DFT results

| Formula | System | Functional | Remark | 0 K dissociation energy [eV] |
|---|---|---|---|---|
| the gas-phase dissociation Mn(allyl)2⁺ (rearranged) → Mn(allyl)⁺ + allyl | - | ωB97M-V//ωB97X-D3(BJ) | not checked against measurements | 2.90 |
| the gas-phase dissociation GeF(NH2)⁻ → Ge(NH2)⁻ + F | - | ωB97M-V//ωB97X-D3(BJ) | not checked against measurements | 5.45 |
| gas-phase dissociation ZnEtPh⁺ → ZnPh + C2H5⁺ | - | ωB97M-V//ωB97X-D3(BJ) | not checked against measurements | 2.45 |
| reaction TaOI2⁺(g) → TaOI(g) + I⁺(g) | - | ωB97M-V//ωB97X-D3(BJ) | not checked against measurements; includes a large, rough spin-orbit shift; a ground state's spin is unsure | 5.71 |
| the gas-phase dissociation MoSF2⁻ → MoF2⁻ + S | - | ωB97M-V//ωB97X-D3(BJ) | not checked against measurements; a ground state's spin is unsure | 5.43 |
| dissociation of Ru(C2H4)(CO)⁺ into Ru(C2H4)⁺ and CO in the gas phase | - | ωB97M-V//ωB97X-D3(BJ) | not checked against measurements; unsure, as CCSD(T) disagrees | 1.58 |
| the gas-phase dissociation PF3⁺ → PF2 + F⁺ | - | ωB97M-V//ωB97X-D3(BJ) | not checked against measurements | 11.68 |
| gas-phase dissociation SnMe3(NHMe)⁻ → SnMe3⁻ + NHMe | - | ωB97M-V//ωB97X-D3(BJ) | not checked against measurements; the ion is at best metastable | 0.82 |
| BeI⁻ → I⁻ + Be (gas phase) | - | ωB97M-V//ωB97X-D3(BJ) | not checked against measurements | 0.70 |
| gas-phase dissociation IrMeCl2⁻ → IrCl2 + CH3⁻ | - | ωB97M-V//ωB97X-D3(BJ) | not checked against measurements | 5.02 |
| gas-phase dissociation CF3CHFCHF2⁻ (much stretched) → CHF2CHF⁻ (as loosely held pieces) + CF3 | parent molecule: 1,1,1,2,3,3-hexafluoropropane | ωB97M-V//ωB97X-D3(BJ) | not checked against measurements | 2.27 |
| gas-phase dissociation SiBr(OMe)⁻ → SiBr + OCH3⁻ | - | ωB97M-V//ωB97X-D3(BJ) | not checked against measurements | 3.81 |
| gas-phase dissociation Si(NMe2)(OH)⁺ → Si(NMe2) + OH⁺ | - | ωB97M-V//ωB97X-D3(BJ) | not checked against measurements | 9.87 |
| loss of a neutral B atom from gaseous BO⁺ to give O⁺ | - | ωB97M-V//ωB97X-D3(BJ) | not checked against measurements | 9.08 |
| bond cleavage in isolated Zr(OH)3⁻ giving Zr(OH)2 + OH⁻ | - | ωB97M-V//ωB97X-D3(BJ) | not checked against measurements; a ground state's spin is unsure | 4.26 |
| loss of NH3⁺ from gaseous BH(NH3)⁺ to leave neutral BH | - | ωB97M-V//ωB97X-D3(BJ) | not checked against measurements | 4.55 |